When Y2ScAlO6 (P-6m2, No. 187) is calculated with rSCAN, the calculated bandgap energy is 3.59 eV.
When Al2NP (P3m1, No. 156) ((0001) biaxial strain, ε∥ = +2%, ε⊥ = 0) is calculated with PW91, the calculated bandgap energy is 0.00 eV.
When ZnTe (zinc telluride) is calculated with PBEsol0, the calculated bandgap energy is 2.65 eV. When it is measured, the band gap is 2.3 eV (bulk).
We ran GGA-PBE on WTi2SnS8 (C2/m) (+2% uniaxial strain along [001], other dimensions held) and found that its calculated bandgap energy is 0.00 eV.